Calculated properties

Q: What does DFT (PBEsol) give for a supported Rh4 cluster on the bare (10-10) facet of ZnO in the wurtzite (B4) structure (lowest-energy structure found, unreacted with the surface) (remark: the same calculation in r2SCAN+rVV10 missed its lab check; rests on an intact structure that is metastable against reacting with the surface; its magnetic state differs between methods)?
A: The ΔE of fission into supported clusters of size 2 and 2 is 2.67 eV.

Q: What does rev-vdW-DF2 give for Ru4 cluster adsorbed on monolayer WSe₂ (lowest-energy structure found, unreacted with the surface) (remark: the same calculation in r2SCAN+rVV10 missed its lab check; rests on an intact structure that is metastable against reacting with the surface)?
A: The ΔE of fission into supported clusters of size 2 and 2 is 4.20 eV.

Task: estimate the r2SCAN+rVV10 result for Mo4 cluster adsorbed on monolayer MoTe₂ (lowest-energy structure found, unreacted with the surface) (remark: this method missed its lab check; rests on an intact structure that is metastable against reacting with the surface).
Answer: ΔE of fission into supported clusters of size 2 and 2 3.02 eV

Task: estimate the r2SCAN+rVV10 result for a 4-atom Mo cluster on bare RuO2(110) (lowest form found, unreacted with the surface) (remark: this method missed its lab check; a much lower form may have been missed; rests on an intact structure that is metastable against reacting with the surface; the slab's magnetism may be an artefact; the flat form isn't level).
Answer: ΔE of fission into supported clusters of size 2 and 2 0.11 eV